First-principles data

[harmonic transition-state theory on rev-vdW-DF2] the reaction Ru(CH3CH)Cp(CO)2* → RuCp(CO)2* + CH3CH* on Ru(0001) (remark: this method missed its lab check on barriers; the barrier may be too low, as DFT didn't follow the whole path): log10 of the forward rate constant in s⁻¹ (200 °C) = 12.7, log10 of the forward rate constant in s⁻¹ (300 °C) = 12.8, log10 of the forward rate constant in s⁻¹ (400 °C) = 12.8, log10 of the backward rate constant in s⁻¹ (300 °C, per site at unit coverages) = 3.2
[harmonic transition-state theory on RPBE//rev-vdW-DF2] the reaction HCOOH* + F* → HCOO* + HF* on Mo(110): log10 of the forward rate constant in s⁻¹ (200 °C, per site at unit coverages) = 9.8, log10 of the forward rate constant in s⁻¹ (300 °C, per site at unit coverages) = 10.3, log10 of the forward rate constant in s⁻¹ (400 °C, per site at unit coverages) = 10.6, log10 of the backward rate constant in s⁻¹ (300 °C, per site at unit coverages) = 11.9